formula  case  functional  remark  result
a free-standing (001) film of 6 cation layers cut from tetragonal (P42/nmc) HfO2  indexed on a 3.6 × 3.6 × 5.2 Å cell, with 2 H2O taken up on each face per 25 Å² cell  PBEsol on r2SCAN+rVV10 geometries  not checked against measurements; the film left that phase as it relaxed, and what it became depends on the search; sensitive to the arrangement of H  magnitude of the difference between its faces' vacuum levels 0.00 eV
hydroxylated monoclinic ZrO2(001) (bridging OH density 7.5 nm⁻²)  band of the O-H stretch of OH bonded to two Zr (4 modes per cell), 1.1 nm² cell  r2SCAN+rVV10  such values missed their lab check in r2SCAN+rVV10  harmonic wavenumber (intensity-weighted mean) 3812 cm-1; anharmonic wavenumber (Morse estimate) 3626 cm-1; harmonic wavenumber with D in place of H 2774 cm-1